With LAK on r²SCAN geometries, we obtain for a Ga atom (bonded to 4 O; 2.59 Å from the defect) at interstitial H (charge -1; as a hydroxyl; nearest metals Zn at 2.2 Å, In at 2.6 Å, Ga at 2.6 Å, In at 2.7 Å and In at 2.8 Å) in amorphous InGaZnO4 (cooled at 3 K/ps) (remark: such values missed their lab check; a learned potential made the glass; metals trap two of the electrons, and in HSE06 such forms are almost never as stable as charge +1; includes a lasting rearrangement of the glass) a ⁷¹Ga quadrupolar coupling constant C_Q of 13.3 MHz.